formula, symmetry, system, theory, remark, result, measured
thulium gallium sulfide (TmGaS3), Ama2, -, r2SCAN+rVV10, -, density ρ 4.52 g/cm3; energy above the convex hull of competing phases 40 meV per atom, -
TiMnFe4 intermetallic, P-3m1, (01-12) facet, r²SCAN, -, work function φ 4.5 eV, -
Zn3SeS2, Cc, -, r²SCAN, -, formation energy per atom -0.9 eV/atom, -
CaSb2Te4, R-3m, -, r2SCAN+rVV10, -, density ρ 5.72 g/cm3; energy above the convex hull of competing phases 39 meV per atom; cohesive energy 3.15 eV/atom, -
SiI2Cl, C2/m, -, r²SCAN, -, shear modulus μ 2 GPa; elastic modulus (E) 6 GPa, -
lithium calcium iodide (Li2CaI4), C2/m, -, r2SCAN+rVV10, -, shear modulus μ 6 GPa; elastic modulus (E) 16 GPa, -
MgBe2Se3, Cc, -, HSE06, -, calculated minimum direct band gap 3.86 eV; calculated electronic band gap E_g with SOC included 3.43 eV, -
pyrochlore Y2Ti2O7, Fd-3m, -, G₀W₀@r2SCAN, -, minimum over k of E_c(k) − E_v(k) in r2SCAN-based G0W0 4.90 eV; offset of the smallest direct gap above the band gap in G0W0 starting from r2SCAN 0.03 eV, -
gadolinium cobalt nickel boride (GdCo2Ni2B), Cmm2, -, r²SCAN, -, formation energy per atom -0.3 eV/atom, -
MgAl2GeN4, I-42m, -, AFQMC on cohesion (with the RPA's size correction), -, auxiliary-field QMC cohesive energy E_coh 5.17 eV/atom; relative correlation contribution to the cohesive energy 39 %, -
barium magnesium titanium nitride (BaMg3TiN4), Cm, -, r²SCAN, -, magnetic moment 0.0 μ_B/atom, -
Sc2OsAu intermetallic, Fm-3m, (331) facet, r²SCAN, -, work function φ 3.7 eV, -
silver cadmium indium selenide (AgCd2InSe4), I-42m, -, G₀W₀@HSE06 with spin-orbit coupling, -, "E_inv (G0W0, negative for inverted bands) 1.46 eV; energy margin of the class assignment at the G0W0 level 1.46 eV", -
La5Sb4S, I4/m, -, r²SCAN, -, density ρ 6.03 g/cm3; energy above the convex hull of competing phases 20 meV per atom; cohesive energy 4.97 eV/atom; total DOS at the Fermi energy 0.26 per eV per atom, -
BaAg2MnV2O8, P-3, -, r2SCAN+U, -, B_0 88 GPa, -
α'-Sr2SiO4, -, -, r²SCAN, -, formation energy per atom -3.3 eV/atom, "formation enthalpy -2305 kJ/mol (orthorhombic, 298 K)"
iron aluminum silicide (FeAlSi), I4mm, -, r²SCAN, the magnetic order is undecided, magnetic moment 0.0 μ_B/atom, -
V2SiO5, Fddd, -, r2SCAN+U, -, maximum local magnetic moment 1.48 μ_B; saturation magnetic polarisation J_s 0.00 T; energy advantage of parallel spin alignment over the best alternative arrangement -101 meV per magnetic atom, -
zircon-type ScPO4, I41/amd, -, AFQMC on cohesion (with the RPA's size correction), -, auxiliary-field QMC cohesive energy E_coh 6.28 eV/atom; relative correlation contribution to the cohesive energy 34 %, -
MgTi5Ga3 intermetallic, P6_3/mcm, -, r²SCAN, the magnetic order is undecided, maximum local magnetic moment 0.30 μ_B; saturation magnetic polarisation J_s 0.00 T; magnitude of the spin polarization at the Fermi level 0.00 %; energy advantage of parallel spin alignment over the best alternative arrangement -1 meV per magnetic atom, -
manganese cobalt silicide (Mn3CoSi4), R3, -, r²SCAN, -, B_0 186 GPa, -
fluorite-type CoSi2, -, -, the RPA on formation and cohesion (on r2SCAN's orbitals), from ferromagnetic hcp Co, random-phase-approximation (RPA) formation energy -0.319 eV/atom, "formation enthalpy -102.93 kJ/mol, or -0.35559 eV/atom"
thorium phosphide (ThP), Fm-3m, -, r²SCAN, -, shear modulus μ 58 GPa; elastic modulus (E) 150 GPa, -
Mo2SbS2, P21/m, -, r²SCAN, -, formation energy per atom -0.6 eV/atom, -